First-principles data

compound  system  method  remark  result
β-Si3N4(0001) with 6.0 OH and 6.0 NH per nm², carrying the product of O-H* + RuCp2 → O-Ru(C5H5)* + CpH  H2 adsorbed, 1.50 nm² surface unit cell  transition-state theory on r2SCAN+rVV10  not checked against measurements; the slab has a lower form  Arrhenius activation energy of molecular desorption at 250 °C 0.47 eV; log10 of the prefactor of molecular desorption in s⁻¹ at 250 °C 15.3; log10[k$_{des}$,mol (s⁻¹)] at 150 °C 9.6; log10[k$_{des}$,mol (s⁻¹)] at 250 °C 10.7; log10[k$_{des}$,mol (s⁻¹)] at 350 °C 11.4; log10[k$_{des}$,mol (s⁻¹)] at 450 °C 12.0
a-HfO$_2$ (6.7 OH/nm²)  trimethylindium adsorbed on a full inhibitor layer of (dimethylamino)trimethylsilane (bound by SiMe3(NMe2) + H* → SiC3H9* + C2H7N; 2.5 per nm²), less one molecule per cell,, 1.19 nm² surface unit cell  transition-state theory on optB88-vdW//r2SCAN+rVV10  not checked against measurements; one patch of a glass that a learned potential made; with estimated vibrations  Arrhenius activation energy of molecular desorption at 250 °C 1.19 eV; log10[k$_{des}$,mol (s⁻¹)] at 150 °C 5.7; log10[k$_{des}$,mol (s⁻¹)] at 250 °C 8.4; log10[k$_{des}$,mol (s⁻¹)] at 350 °C 10.3
unpassivated (010)-oriented NiSi (Pnma axes, with b the smallest lattice constant)  MoCl5 adsorbed on a full inhibitor layer of butanethiol (bound by BuSH → C4H9S* + H*; 4.4 per nm²), less one molecule per cell,, 1.13 nm² surface unit cell  transition-state theory on r2SCAN+rVV10  not checked against measurements; the reference layer relaxed to a lower form; the slab has a lower form; with estimated vibrations  Arrhenius activation energy of molecular desorption at 400 °C 1.97 eV; log10 of the prefactor of molecular desorption in s⁻¹ at 400 °C 17.5; log10[k$_{des}$,mol (s⁻¹)] at 250 °C -1.5; log10[k$_{des}$,mol (s⁻¹)] at 400 °C 2.8; log10[k$_{des}$,mol (s⁻¹)] at 550 °C 5.5
bare C54-TiSi2(001)  H2O adsorbed on a full inhibitor layer of acetylacetone (enol) (bound by Hacac → C5H7O2* + H*; 2.6 per nm²), 1.57 nm² cell  transition-state theory on r2SCAN+rVV10  this method missed its lab check on layers' densities and losses; includes a rearrangement of the surface; the slab has a lower form  Arrhenius activation energy of molecular desorption at 250 °C 0.51 eV; log10 of the prefactor of molecular desorption in s⁻¹ at 250 °C 16.9; log10[k$_{des}$,mol (s⁻¹)] at 150 °C 10.8; log10[k$_{des}$,mol (s⁻¹)] at 250 °C 12.0; log10[k$_{des}$,mol (s⁻¹)] at 350 °C 12.8
amorphous Al2O3 with 7.2 F per nm²  methoxo(methyl)bis(methylcyclopentadienyl)hafnium adsorbed, 2.22 nm² cell  transition-state theory on HSE06-D3(BJ)//r2SCAN+rVV10  not checked against measurements; one patch of a glass that a learned potential made; the slab has a lower form  Arrhenius activation energy of molecular desorption at 250 °C 2.17 eV; log10[k$_{des}$,mol (s⁻¹)] at 150 °C -5.2; log10[k$_{des}$,mol (s⁻¹)] at 250 °C -0.3; log10[k$_{des}$,mol (s⁻¹)] at 350 °C 3.1; log10[k$_{des}$,mol (s⁻¹)] at 450 °C 5.5
clean Cu(111)  SiH3(NSi2H6) adsorbed on a full inhibitor layer of butanethiol (bound by BuSH → C4H9S* + ½ H2; 6.1 per nm²), less one molecule per cell,, 1.48 nm² surface unit cell  transition-state theory on optB88-vdW//r2SCAN+rVV10  not checked against measurements; with estimated vibrations  Arrhenius activation energy of molecular desorption at 250 °C 0.53 eV; log10[k$_{des}$,mol (s⁻¹)] at 150 °C 9.7; log10[k$_{des}$,mol (s⁻¹)] at 250 °C 11.0; log10[k$_{des}$,mol (s⁻¹)] at 350 °C 11.8
clean Ru(0001)  RuO4 adsorbed on a full inhibitor layer of benzenethiol (bound by PhSH → C6H5S* + ½ H2; 1.9 per nm²), less one molecule per cell,, 1.57 nm² surface unit cell  transition-state theory on optB88-vdW//r2SCAN+rVV10  not checked against measurements; with estimated vibrations  Arrhenius activation energy of molecular desorption at 250 °C 4.14 eV; log10[k$_{des}$,mol (s⁻¹)] at 150 °C -31.6; log10[k$_{des}$,mol (s⁻¹)] at 250 °C -22.1; log10[k$_{des}$,mol (s⁻¹)] at 350 °C -15.7
(101) surface of α-cristobalite SiO$_2$ at a coverage of 4.9 NH$_2$ nm⁻²  methoxo(methyl)bis(methylcyclopentadienyl)hafnium adsorbed, 1.63 nm² surface unit cell  transition-state theory on r2SCAN+rVV10  not checked against measurements; the slab has a lower form; the surface is metastable, as it has a lower form  Arrhenius activation energy of molecular desorption at 250 °C 0.85 eV; log10 of the prefactor of molecular desorption in s⁻¹ at 250 °C 18.6; log10[k$_{des}$,mol (s⁻¹)] at 150 °C 8.5; log10[k$_{des}$,mol (s⁻¹)] at 250 °C 10.4; log10[k$_{des}$,mol (s⁻¹)] at 350 °C 11.7; log10[k$_{des}$,mol (s⁻¹)] at 450 °C 12.6
bare TiN(100)  MoCl5 adsorbed on a full inhibitor layer of acetone (bound by acetone → C3H5O* + ½ H2; 3.4 per nm²), 1.78 nm² cell  transition-state theory on r2SCAN+rVV10  not checked against measurements; with estimated vibrations  Arrhenius activation energy of molecular desorption at 400 °C 2.87 eV; log10 of the prefactor of molecular desorption in s⁻¹ at 400 °C 19.3; log10[k$_{des}$,mol (s⁻¹)] at 250 °C -8.4; log10[k$_{des}$,mol (s⁻¹)] at 400 °C -2.2; log10[k$_{des}$,mol (s⁻¹)] at 550 °C 1.7
amorphous MoO3 with 4.1 OH per nm² (a model of molybdenum's native oxide), carrying the product of O-H* + Mo(NtBu)2(NMe2)2 → O-Mo(NtBu)2(NMe2)* + HNMe2  H2 adsorbed, 1.46 nm² cell  transition-state theory on r2SCAN+rVV10  not checked against measurements; one patch of a glass that a learned potential made  Arrhenius activation energy of molecular desorption at 250 °C 0.01 eV; log10 of the prefactor of molecular desorption in s⁻¹ at 250 °C 13.0; log10[k$_{des}$,mol (s⁻¹)] at 150 °C 12.9; log10[k$_{des}$,mol (s⁻¹)] at 250 °C 12.9; log10[k$_{des}$,mol (s⁻¹)] at 350 °C 12.9; log10[k$_{des}$,mol (s⁻¹)] at 450 °C 12.9
clean Pt(111)  bis(acetylacetonato)dicarbonylruthenium adsorbed, 1.67 nm² surface unit cell  transition-state theory on rev-vdW-DF2//r2SCAN+rVV10  this method missed its lab check on desorption; its electronic state is in doubt; the adsorbed molecule has a nearly broken bond  Arrhenius activation energy of molecular desorption at 250 °C 2.30 eV; log10[k$_{des}$,mol (s⁻¹)] at 150 °C -6.3; log10[k$_{des}$,mol (s⁻¹)] at 250 °C -1.0; log10[k$_{des}$,mol (s⁻¹)] at 350 °C 2.5; log10[k$_{des}$,mol (s⁻¹)] at 450 °C 5.1
bare Ir(111)  tricarbonyl(trimethylenemethane)ruthenium adsorbed on a full inhibitor layer of aniline (bound by aniline → aniline*; 1.3 per nm²), 1.59 nm² cell  transition-state theory on optB88-vdW//r2SCAN+rVV10  not checked against measurements; with estimated vibrations  Arrhenius activation energy of molecular desorption at 250 °C 0.82 eV; log10[k$_{des}$,mol (s⁻¹)] at 150 °C 9.1; log10[k$_{des}$,mol (s⁻¹)] at 250 °C 11.0; log10[k$_{des}$,mol (s⁻¹)] at 350 °C 12.2